DFT results

| Formula | Symmetry | Case | Functional | Computed band gap [eV] |
|---|---|---|---|---|
| NaLuTe2 | P-3m1 | - | PBE0 | 2.63 |
| IO2F | Cc, No. 9 | +3% biaxial strain in (010), no Poisson relaxation | LDA | 2.43 |